Calculated properties

* IrRh3Al12 in Imm2: r2SCAN average distance from Rh to its 11 nearest neighbors 2.655 Å
* Zr8Ir5RhCo2 in Cm: r2SCAN average distance from Rh to its 11 nearest neighbors 2.890 Å, average distance from Ir to its 11 nearest neighbors 2.874 Å